According to rev-vdW-DF2, MoF2* → MoF* + F* on Mo(110) (remark: this method missed its lab check) has an ETS − EIS, with the adsorbed reactant as initial state of 0.93 eV.

At the r2SCAN+rVV10//rev-vdW-DF2 level, the decomposition of adsorbed BOC(CH3)(CHC(CH3)(O)) to adsorbed acetylacetonate and adsorbed atomic boron on the (211) surface of iridium (acac: acetylacetonate) (remark: the same calculation in rev-vdW-DF2 missed its lab check) shows an ETS − EIS, with the adsorbed reactant as initial state of 1.14 eV.

At the rev-vdW-DF2 level, the reaction RuO(Cp)* → RuO* + (Cp)* on Ru(0001) (remark: this method missed its lab check; only an estimate, as no saddle converged) shows an ETS − EIS, with the adsorbed reactant as initial state of 0.75 eV.

According to RPBE//rev-vdW-DF2, the SiClN(CH3)2* → SiN(CH3)2* + Cl* step on ruthenium/silicon-terminated CsCl-type RuSi(110) has an ETS − EIS, with the adsorbed reactant as initial state of 0.62 eV.

At the r2SCAN+rVV10//rev-vdW-DF2 level, dissociation of adsorbed CH3Cl into CH3* and Cl* on Al-terminated Al3Ti(110) (remark: the same calculation in rev-vdW-DF2 missed its lab check) shows an ETS − EIS, with the adsorbed reactant as initial state of 0.83 eV and an energy of the activated complex relative to the reactant in the gas phase of 0.50 eV.

At the optB88-vdW//rev-vdW-DF2 level, SiCl2N(CH3)2(a) → N(CH3)2(a) + SiCl2(a) at the Si-terminated WSi2(112) surface, tetragonal polymorph (remark: the same calculation in rev-vdW-DF2 missed its lab check) shows an ETS − EIS, with the adsorbed reactant as initial state of 0.28 eV.

According to r2SCAN+rVV10//rev-vdW-DF2, CH3CH* → CH2CH* + H* on Al/Co-terminated CoAl(110) (remark: the same calculation in rev-vdW-DF2 missed its lab check; the slab's lower magnetic state isn't used) has an ETS − EIS, with the adsorbed reactant as initial state of 0.36 eV.

At the RPBE//rev-vdW-DF2 level, the decomposition SiN(CH3)2* → N(CH3)2* + Si* over Ni-terminated δ-Ni2Si(100), indexed with b < a < c shows an ETS − EIS, with the adsorbed reactant as initial state of 1.18 eV.

At the r2SCAN+rVV10//rev-vdW-DF2 level, the reaction WF5* → WF4* + F* on W(110) (remark: the same calculation in rev-vdW-DF2 missed its lab check; the saddle is mainly another motion than the bond's breaking) shows an ETS − EIS, with the adsorbed reactant as initial state of 0.28 eV.

At the optB88-vdW//rev-vdW-DF2 level, the reaction HF* → F* + H* on Rh(111) precovered with 13.9 F per nm² (1.01 nm² cell) (remark: the same calculation in rev-vdW-DF2 missed its lab check on clean surfaces' barriers; an adsorbed state may be short-lived; the reactant is unbound in this method, so this means little; the top lies below the separated reactants or products) shows an ETS − EIS, with the adsorbed reactant as initial state of 2.15 eV.

At the rev-vdW-DF2 level, cyclo[CCCHCHCH]* -> CCHCHCHC* on Al/Rh-terminated RhAl(110) (remark: this method missed its lab check) shows an ETS − EIS, with the adsorbed reactant as initial state of 0.88 eV.

At the r2SCAN+rVV10//rev-vdW-DF2 level, the reaction CH3CH(CH3)NC(CH2)NC(CH3)CH3* → CH3CH(CH2)NC(CH2)NC(CH3)CH3* + H* on Ni/Si-terminated NiSi(111) (remark: the same calculation in rev-vdW-DF2 missed its lab check) shows an ETS − EIS, with the adsorbed reactant as initial state of 1.82 eV.

According to RPBE//rev-vdW-DF2, CHCH2OH* → CCH2OH* + H* on Co(0001) has an ETS − EIS, with the adsorbed reactant as initial state of 0.18 eV.

At the r2SCAN+rVV10//rev-vdW-DF2 level, the reaction NbCp2* → Nb(Cp)* + (Cp)* on Si-terminated NbSi2(10-12) (remark: the same calculation in rev-vdW-DF2 missed its lab check) shows an ETS − EIS, with the adsorbed reactant as initial state of 0.23 eV.

At the RPBE//rev-vdW-DF2 level, the reaction Mo((CH3)3CN)2* → Mo((CH3)3CN)* + (CH3)3CN* on Si-terminated tetragonal MoSi2(112) (remark: the saddle has no imaginary mode on a rigid slab; a much lower path may exist) shows an ETS − EIS, with the adsorbed reactant as initial state of 1.39 eV.

At the optB88-vdW//rev-vdW-DF2 level, O2(a) → 2 O(a), IrAl(110), Al/Ir termination (remark: the same calculation in rev-vdW-DF2 missed its lab check; it probably has a faster way to split; the saddle is mainly another motion than the bond's breaking) shows an ETS − EIS, with the adsorbed reactant as initial state of 0.07 eV and an energy of the activated complex relative to the reactant in the gas phase of -1.31 eV.